ωB97X-D3(BJ) run on gaseous SiH3(OAc)⁻, doublet, anion of: (acetato)silane (remark: the ion is at best metastable) finished: smallest H-Si-O angle = 91 degrees, largest H-Si-O angle = 164 degrees, O-Si-O angle = 73 degrees